DFT results

Task: estimate the r2SCAN+rVV10 result for the reaction Si-O + HF → Si-F + H-O of one molecule with one Si-O bond in MgSiO3 in the amorphous state (attack at Si with 4 O nearest neighbors, breaking a typical 1.62 Å bond to O, which has 1 Si and 2 Mg neighbors and bond angles of 98° and 130° with that bond) (remark: a learned potential made the glass; other bonds change too).
Answer: zero-point correction to the energy of the molecule beside the bond before it reacts (relative to the free gas and the empty glass) 0.05 eV and zero-point correction to the reaction energy (from the free gas and the empty glass) 0.10 eV

Q: What does r2SCAN+rVV10 give for the reaction Ta-O + H2O → Ta-OH + H-O of one molecule with one Ta-O bond in amorphous Ta2O5 (at one 2.05 Å bond picked as typical, with the attacked Ta bonded to 6 O, and the leaving O to 3 Ta at angles of 108° and 124° to the bond) (remark: a learned potential made the glass; other bonds change too)?
A: The zero-point correction to the energy of the molecule beside the bond before it reacts (relative to the free gas and the empty glass) is 0.13 eV.

Q: What does r2SCAN+rVV10 give for the reaction Ca-O + H2O → Ca-OH + H-O of one molecule with one Ca-O bond in CaMgSi2O6 in the amorphous state (at one 2.24 Å bond picked for a low transition state, with the attacked Ca bonded to 5 O, and the leaving O to 1 Si, 1 Mg and 1 Ca at angles of 99° and 107° to the bond) (remark: a learned potential made the glass; other bonds change too)?
A: The zero-point correction to the energy of the molecule beside the bond before it reacts (relative to the free gas and the empty glass) is 0.09 eV.

Task: estimate the r2SCAN+rVV10 result for the reaction Si-O + H2O → Si-OH + H-O of one molecule with one Si-O bond in amorphous Si4O5N2 (at one 1.67 Å bond picked for a low product, with the attacked Si bonded to 3 O and 1 N, and the leaving O to 2 Si at an angle of 91° to the bond) (remark: a learned potential made the glass).
Answer: zero-point correction to the energy of the molecule beside the bond before it reacts (relative to the free gas and the empty glass) 0.10 eV and zero-point correction to the reaction energy (from the free gas and the empty glass) 0.12 eV